DFT results

At the DFT (PBEsol) level, Sr$_{2}$RhZn (space group #160) shows an energy of formation of -0.31 eV/atom.
According to DFT (PBEsol), Ni2InAuSn2 (space group P-4m2) has an energy of formation of -0.17 eV/atom.
According to MACE-MPA-0 (machine-learned potential), Hf$_{2}$CrMn$_{3}$ (space group #166) has an energy of formation of -0.28 eV/atom.
At the DFT (PBEsol) level, Y$_{2}$AsSe (space group #59) shows an energy of formation of -1.78 eV/atom.
According to HSE06 hybrid DFT, Ag$_{2}$HgSnS$_{2}$Se$_{2}$ (space group #42) (remark: doubtful: it includes the strain energy of another functional's geometry) has an energy of formation of -0.32 eV/atom.
At the r²SCAN+SOC level, Ge$_{3}$Te$_{4}$ (space group #166) (remark: doubtful: it includes the strain energy of another functional's geometry) shows an energy of formation of -0.01 eV/atom.
At the GAM level, Ti$_{5}$Ge (space group #65) shows an energy of formation of -0.24 eV/atom.
At the r²SCAN+rVV10 level, BaNi$_{2}$Ge$_{2}$O$_{7}$ (space group #139) (remark: not the ground state) shows an energy of formation of -1.82 eV/atom.
According to r2SCAN meta-GGA, sodium bismuth double tungstate (space group #82) has an energy of formation of -2.16 eV/atom.
According to PET-OMat-S (machine-learned potential), Ba$_{3}$Mn$_{2}$S$_{6}$ (space group #139) has an energy of formation of -1.42 eV/atom.
At the r²SCAN+D3(BJ) level, Zr3GeO8 (space group Pmmm) shows an energy of formation of -3.16 eV/atom.
At the HSE06 hybrid DFT level, Be2Cd2STe3 (space group Pmm2) shows an energy of formation of -0.54 eV/atom.
According to optB88-vdW, Sr3Ag2Cu2P4 (space group P-3m1) (remark: doubtful: it includes the strain energy of another functional's geometry) has an energy of formation of -0.64 eV/atom.
At the r2SCAN meta-GGA level, Ni$_{2}$Al (space group #189) shows an energy of formation of -0.40 eV/atom.
According to HSE06 hybrid DFT, Mg$_{2}$Cd (space group #15) has an energy of formation of -0.07 eV/atom.
According to MACE-MPA-0 (machine-learned potential), CsRbPb2STe2 (space group Cm) (remark: doubtful: it relaxed to a cell whose proportions differ from the given one's by over 8%) has an energy of formation of -0.72 eV/atom.
At the r²SCAN+rVV10 level, HfV$_{3}$C$_{4}$ (space group #25) (remark: doubtful: it includes the strain energy of another functional's geometry) shows an energy of formation of -0.12 eV/atom.
According to DFT-LDA, HfZr$_{3}$P$_{4}$ (space group #221) has an energy of formation of -1.43 eV/atom.
At the HSE06 hybrid DFT level, VMoP2 (space group P-3m1) shows an energy of formation of -0.85 eV/atom.
According to MACE-MPA-0+D3(BJ) (machine-learned potential), GaTaO4 (space group Pnc2) has an energy of formation of -2.63 eV/atom.
At the r²SCAN+D3(BJ) level, SnZrSSe$_{3}$ (space group #156) shows an energy of formation of -1.04 eV/atom.
At the r2SCAN meta-GGA level, KNa$_{2}$MgH$_{5}$ (space group #71) shows an energy of formation of -0.30 eV/atom.
According to WC, Mg$_{4}$ZnO$_{5}$ (space group #71) (remark: doubtful: it includes the strain energy of another functional's geometry) has an energy of formation of -2.50 eV/atom.
According to DFT (PBEsol), Ti3HfC3N (space group Amm2) has an energy of formation of -1.18 eV/atom.
At the HSE06 hybrid DFT level, Ag$_{5}$Zn (space group #187) shows an energy of formation of -0.01 eV/atom.
According to r²SCAN+rVV10, LaBiO$_{2}$I$_{2}$ (space group #99) has an energy of formation of -2.24 eV/atom.
At the SCAN level, CsYTe$_{2}$ (space group #160) shows an energy of formation of -1.60 eV/atom.
According to r²SCAN+rVV10, Ca$_{2}$CoO$_{3}$ (space group #164) (remark: doubtful: the run may have ended in a false, metastable or unconverged electronic or spin state) has an energy of formation of -2.46 eV/atom.
At the r2SCAN meta-GGA level, HfNb$_{3}$Ru$_{2}$N$_{6}$ (space group #156) shows an energy of formation of -0.57 eV/atom.
At the r²SCAN+rVV10 level, TiNi$_{5}$ (space group #65) shows an energy of formation of -0.26 eV/atom.
According to HSE06 hybrid DFT, CdHg3TeSSe2 (space group No. 38) (remark: doubtful: it includes the strain energy of another functional's geometry) has an energy of formation of -0.35 eV/atom.
At the SevenNet-l3i5 (machine-learned potential) level, LaPdAuAg (space group R3m) shows an energy of formation of -0.62 eV/atom.